Computed values

At the PBE level, CsLiPtSe3 (C2/m) shows a density ρ of 5.63 g/cm³, an energy relative to the most stable decomposition products of 73 meV/atom and a cohesive energy (E_coh) of 3.39 eV per atom.